First-principles data

a-SiO2 slab with 4.1 surface OH per nm², reaction MoF6 → MoF5* + F* at a full inhibitor layer of (dimethylamino)trimethylsilane (bound by SiMe3(NMe2) + H* → SiC3H9* + C2H7N; 2.8 per nm²), less one molecule per cell,, cell footprint 1.45 nm² / HSE06-D3(BJ)//r2SCAN+rVV10 (remark: not checked against measurements; an unconfirmed saddle; one patch of a glass that a learned potential made; the slab has a lower form) / transition-state energy (relative to the separated reactants) 0.30 eV / activation barrier (from the adsorbed state) 0.75 eV
OH- and NH-terminated β-Si3N4(0001) (6.0 OH/nm², 6.0 NH/nm²), reaction Ru(tmm)(CO)3 → Ru(tmm)(CO)2* + CO (Ru(tmm)(CO)3 = tricarbonyl(trimethylenemethane)ruthenium) at a full inhibitor layer of bis(dimethylamino)dimethylsilane (bound by SiMe2(NMe2)2 + H* → SiC4H12N* + C2H7N; 2.0 per nm²), cell footprint 1.50 nm² / rev-vdW-DF2//r2SCAN+rVV10 (remark: not checked against measurements; from a constrained structure, not a true saddle; the slab has a lower form) / transition-state energy (relative to the separated reactants) 3.50 eV / activation barrier (from the adsorbed state) 3.85 eV / shift of the transition-state energy by the inhibitor (inhibited less uninhibited surface, each at its best site) 2.27 eV